Calculated properties

Calculations on Be2Pt2Sr in Fddd with DFT (r2SCAN) yield a theoretical band-gap energy of 0.0 eV.
With hybrid DFT (HSE06), we obtain for CsKOS2Si in P-1 a theoretical band-gap energy of 4.5 eV.
With hybrid DFT (HSE06), we obtain for Cl6Fr2Pa in P-3m1 a theoretical band-gap energy of 3.4 eV.
Calculations on LuNaPo2 in R-3m with hybrid DFT (HSE06) yield a theoretical band-gap energy of 1.6 eV.
With hybrid DFT (HSE06), we obtain for Te2V3 in I4/mmm a theoretical band-gap energy of 0.0 eV.
With hybrid DFT (HSE06), we obtain for OSY2 in P4/nmm a theoretical band-gap energy of 0.0 eV.
With hybrid DFT (HSE06), we obtain for Ba2O5Ru in I4mm a theoretical band-gap energy of 2.0 eV.
Calculations on AsNbRu in P-62m with hybrid DFT (HSE06) yield a theoretical band-gap energy of 0.0 eV.
With hybrid DFT (HSE06), we obtain for PtSiZn in Pnma a theoretical band-gap energy of 0.0 eV.
With DFT (r2SCAN), we obtain for Ti6VBi in Amm2 a theoretical band-gap energy of 0.0 eV.
With hybrid DFT (HSE06), we obtain for ordered ScTe0.5Se0.5 in R-3m a theoretical band-gap energy of 0.0 eV.
With DFT (r2SCAN), we obtain for Ca3In in P63/mmc a theoretical band-gap energy of 0.0 eV.
With r2SCAN+U, we obtain for CsNiO8Os2 in P-1 a theoretical band-gap energy of 0.0 eV.
With hybrid DFT (HSE06), we obtain for Mn2NiSe4 in C2/m a theoretical band-gap energy of 0.0 eV.
With hybrid DFT (HSE06), we obtain for C12H12Ag2CoN8 in P-421c a theoretical band-gap energy of 4.4 eV.
Calculations on BrO8PaS2 in P-3m1 with hybrid DFT (HSE06) yield a theoretical band-gap energy of 2.6 eV.